Computed values

crystal	case	method	remark	result
gaseous PdS⁻	anion of: palladium monosulfide	ωB97M-V//ωB97X-D3(BJ)	-	spin degeneracy of the electronic ground state 2
Mn substituting Cu at the metastable Σ5 (310)[001] symmetrical tilt grain boundary of θ-CuAl2	on a Cu site at a distance of 2.7 Å from the grain boundary plane, 1 solute atom per 0.91 nm² of boundary	r²SCAN	not checked against measurements	energy change on moving the solute from a substitutional site in bulk CuAl2 to the segregation site -0.17 eV